With PBEsol, we obtain for CoNiCu (I4mm) a lattice parameter a of 2.465 angstrom and a lattice parameter c of 10.56 angstrom.